Li3As(0001) surface in P63/mmc, slab thickness = 3.9 Å by evGW0@r²SCAN -> calculated band gap 2.77 eV
Mg3Ga2GeO8 in Cm, neutral Mg_{Ga} (site 2 of 2), 28-atom cell, chemical potentials of the pure elements by DFT-r2SCAN -> formation enthalpy 0.30 eV
VGa2O4 in Imma, neutral O_{i}, 28-atom cell, chemical potentials of the pure elements by AM05 (remark: doubtful: it includes the strain energy of another functional's geometry) -> formation enthalpy -1.31 eV
ZrAlNb2C3 in Cm by PET-OMAD-S (machine-learned potential) -> arithmetic mean of the Voigt and Reuss shear moduli 103.0 GPa, aggregate Young's modulus Y (VRH) 259.6 GPa, highest phonon frequency at q = 0 for the cell used in the calculation 673.9 cm⁻¹, Zr2Nb2C3–Al2Nb2C3 mixing energy (C2/m endmembers as reference) 40.92 meV per atom, isotropic Poisson ratio (VRH) 0.261, longitudinal wave velocity of the polycrystalline aggregate 7.064 km s⁻¹
Fe3CoPtNi in P4mm, (110) surface, 3.7 Å film by DFT-PBEsol (remark: doubtful) -> DOS spin polarization near E_F -51.60 %
PtVMoSe6 in Cm, ultrathin sheet, 1L by r²SCAN+rVV10 -> heat of formation -0.49 eV per atom
Mn2Cr3FeO8 in R-3m, neutral v_{O} (next to 3 Cr and 1 Mn), supercell of 28 atoms by DFT-r2SCAN -> mean radial shift ⟨Δr⟩ of the defect's first neighbours (negative if inward) -0.067 Å, largest displacement magnitude among host-lattice atoms 0.202 Å
Rh3NiAl4 in P4/mmm, Co_{Rh} (14-fold site), substituted fraction x = 1/12 by DFT-PBEsol -> mean density of states in a window of roughly ±0.4 eV centred on E_F 0.381 states/eV per atom
MnSe in I-4m2 by PBEsol+DMFT -> maximum dynamically screened moment of a d shell in the paramagnetic state 4.796 μB, maximum instantaneous local moment of a d shell 4.817 μB
MnFe3PtNi3 in P4mm by DFT-PBEsol (remark: without LO-TO splitting) -> highest-frequency Γ mode without LO–TO splitting 287 cm⁻¹
Tl2O in R-3m, neutral v_{Tl} (site 1 of 2), supercell of 24 atoms by mTASK -> total spin moment m_s of the cell 1.009 μB, max. atomic spin moment m_s 0.190 μB
TaNbAsP in P1, Hf_{Nb} (next to 2 As and 4 P), substituted fraction x = 1/12 by TM -> calculated gap between the highest occupied and lowest unoccupied levels 0.000 eV
HgZnSSe in Cm, neutral S_{Se} (site 3 of 3), supercell of 48 atoms by DFT-r2SCAN -> mean radial shift ⟨Δr⟩ of the defect's first neighbours (negative if inward) -0.085 Å, largest displacement magnitude among host-lattice atoms 0.100 Å
Ag2CuAl2 in R3m by HSEsol -> mean density of states in a window of roughly ±0.4 eV centred on E_F 0.251 states/eV per atom
DyAl3, (111) film, about 7 Å thick, with Sc for the outermost Dy by DFT-PBEsol (remark: doubtful) -> total magnetic moment per atom 0.40 μB per atom
PbGe2Br6 in C2/m, sheet, 3 layers by DFT-HSE06 (remark: doubtful) -> direction-averaged hole mass m_h (harmonic mean) 1.283 m_0
VPd2(100) surface in Immm, slab thickness = 9.4 Å by HISS -> electron work function 4.23 eV
Ba3ScBi2O9 in P-3m1, neutral Sc_{Ba} (site 2 of 2), 30-atom cell, chemical potentials of the pure elements by optB88-vdW (remark: doubtful: it includes the strain energy of another functional's geometry) -> formation enthalpy 1.01 eV
CdMgZn4O6 in Cm by DFT-r2SCAN -> average distance from Zn to its 4 nearest neighbors 1.991 Å, average distance from Mg to its 4 nearest neighbors 1.966 Å
MgSb2P2O10 in P1, Ge_{P} (site 1 of 2), substituted fraction x = 1/6 by PET-OMat-S (machine-learned potential) -> substitutional energy 2.93 eV
Sc4AuAg2In in R-3m, neutral Au-on-Sc antisite (14-fold site), 32-atom cell, from the pure elements by DFT-r2SCAN -> formation enthalpy 0.27 eV
V7Ge(100) surface in I4/mmm, slab thickness = 8.4 Å by DFT-PBEsol -> mean density of states in a window of roughly ±0.2 eV centred on E_F 1.338 states/eV per atom
Y2ZrZn3 in P-3m1 by AM05 (remark: doubtful: it includes the strain energy of another functional's geometry) -> heat of formation -0.22 eV per atom
In3AlGaP2As3 in Pm by DFT-HSE06 -> average distance from Ga to its 4 nearest neighbors 2.490 Å, average distance from Al to its 4 nearest neighbors 2.482 Å
wurtzite CdS in P63mc, Zr substituting for Cd, 1 in 18 by DFT-PBEsol (remark: doubtful: the moment doesn't fit the electron count, so bands are partly filled on this k-mesh) -> total spin moment m_s of the cell 1.75 μB, max. atomic spin moment m_s 0.641 μB
Sc5RuPd4 in P4/mmm by PET-OMat-S (machine-learned potential) -> bulk modulus B 114 GPa
CsRbPtC2(11-20) surface in P3m1, slab thickness = 8.2 Å by DFT-PBEsol -> valence band maximum below the vacuum level 2.38 eV
CaYCu2Ge2 in P-3m1 by DFT-PBEsol -> volume per atom 19.0 Å^3/atom
NiSbO2(110) surface in C2221, slab thickness = 8.8 Å by DFT-HSE06 -> max. atomic spin moment m_s 1.071 μB
Cu2InAlO4 in Pmma, neutral v_{In}, supercell of 32 atoms by r²SCAN+D3(BJ)-ATM -> total spin moment m_s of the cell 3 μB, max. atomic spin moment m_s 0.294 μB
Y8CSe3S4 in R-3m, neutral S_{Se}, supercell of 32 atoms by DFT-r2SCAN -> mean density of states in a window of roughly ±0.4 eV centred on E_F 0.338 states/eV per atom
Sr2Pb in Pnma by rev-vdW-DF2 -> calculated band gap 0.00 eV